Calculated properties

WC run on ReKF6 (Fm-3m), [110] axis strained by +3%, remaining dimensions unchanged (remark: doubtful: the average over energy may be far from the value at the Fermi level itself, and can even change the other way) finished: density of states within about 0.2 eV of the Fermi level = 1.035 states/eV per atom
r2SCAN+SOC run on Zr6SiP2 (P-62m) finished: density of states within about 0.2 eV of the Fermi level = 0.292 states/eV per atom
LDA run on Nb2TiSi2C5 (P3m1), same cell size and shape as ZrNb2Si2C5 finished: density of states within about 0.2 eV of the Fermi level = 0.411 states/eV per atom
WC run on Au2Cu2AgPd3 (R3m) finished: density of states within about 0.2 eV of the Fermi level = 0.360 states/eV per atom
PBEsol run on MoNiMn2O6 (R3) (remark: doubtful) finished: density of states within about 0.2 eV of the Fermi level = 0.542 states/eV per atom, spin polarisation near the Fermi level = -12.38 %, largest spin moment on one atom = 3.573 μB
r2SCAN run on Ti2PBi (P6_3/mmc), same cell size and shape as Ti2PSb finished: density of states within about 0.2 eV of the Fermi level = 0.353 states/eV per atom
rMS-RPBEl run on ZnPd2Ag (P4/mmm), P4/mmm before relaxation finished: density of states within about 0.2 eV of the Fermi level = 0.249 states/eV per atom, energy relative to the Fm-3m structure = -52.37 meV/atom
PBEsol run on AlFe4 (I4/m) (remark: doubtful) finished: density of states within about 0.2 eV of the Fermi level = 0.880 states/eV per atom
AM05 run on β-tungsten monoboride (Cmcm), uniaxially strained by -1.6% along [010] finished: density of states within about 0.2 eV of the Fermi level = 0.384 states/eV per atom, mean Fermi velocity = 6.698 10⁵ m/s
LDA run on AuPt6Fe (P4/mmm) (remark: doubtful) finished: density of states within about 0.2 eV of the Fermi level = 0.916 states/eV per atom, spin polarisation near the Fermi level = -15.37 %, magnetocrystalline anisotropy (positive for an easy axis) = 0.220 meV/atom, magnetocrystalline anisotropy per volume (positive for an easy axis) = 2.414 MJ/m³
mBEEF run on Cu4Ti (I4/m), +4.5% biaxial (001) strain at constant perpendicular cell length finished: density of states within about 0.2 eV of the Fermi level = 0.494 states/eV per atom
PBEsol run on In3Au2Sc2 (C2/m) finished: density of states within about 0.2 eV of the Fermi level = 0.385 states/eV per atom
WC run on Sn2Rh (Fm-3m) finished: density of states within about 0.2 eV of the Fermi level = 0.407 states/eV per atom, mean Fermi velocity = 8.015 10⁵ m/s
r2SCAN run on PbTiSe (P4/nmm), same cell size and shape as TiGeSe finished: density of states within about 0.2 eV of the Fermi level = 0.429 states/eV per atom
PBEsol run on CuO (copper(II) oxide) (P4_2/mmc), +2.25% biaxial (110) strain at constant perpendicular cell length finished: density of states within about 0.2 eV of the Fermi level = 0.561 states/eV per atom, mean Fermi velocity = 2.974 10⁵ m/s, energy relative to the unstrained cell = 11.20 meV/atom, mean in-plane stress, positive in tension = 8.288 GPa
optB88-vdW run on Mo2Zr5 (I4/mmm), same cell size and shape as Nb5Mo2 finished: density of states within about 0.2 eV of the Fermi level = 1.341 states/eV per atom
PBEsol run on FeHfAs (P-62m), same cell size and shape as NbFeAs finished: density of states within about 0.2 eV of the Fermi level = 0.699 states/eV per atom, shear modulus (Hill average) = 116.6 GPa, Young's modulus (Hill average) = 303.2 GPa, elastic constant C11 = 379.9 GPa, elastic constant C12 = 166.5 GPa, elastic constant C13 = 200.2 GPa
HSEsol run on Bi4Sc5S (I4/mmm) finished: density of states within about 0.2 eV of the Fermi level = 0.212 states/eV per atom
r2SCAN run on Ti2GeAs3 (P-4m2), on the lattice of Hf2GeAs3 finished: density of states within about 0.2 eV of the Fermi level = 0.412 states/eV per atom
PBEsol+SOC run on CoV (Pm-3m), -1% uniaxial strain along [110] finished: density of states within about 0.2 eV of the Fermi level = 1.093 states/eV per atom, largest spin moment on one atom = 1.169 μB, largest orbital moment on one atom, in size = 0.036 μB
WC run on Ag2Nb (Immm), same cell size and shape as NbPd2 finished: density of states within about 0.2 eV of the Fermi level = 0.591 states/eV per atom, mean Fermi velocity = 3.954 10⁵ m/s
HSE06 run on PdO2F (C222_1) finished: density of states within about 0.2 eV of the Fermi level = 0.331 states/eV per atom
r2SCAN run on CaNiN (P4/mmm), +0.8% uniaxial strain along [001] finished: density of states within about 0.2 eV of the Fermi level = 0.498 states/eV per atom, mean Fermi velocity = 4.608 10⁵ m/s, energy relative to the unstrained cell = 1.416 meV/atom, uniaxial stress, positive in tension = 3.840 GPa
r2SCAN run on PdTiSc (P-62m) finished: density of states within about 0.2 eV of the Fermi level = 0.793 states/eV per atom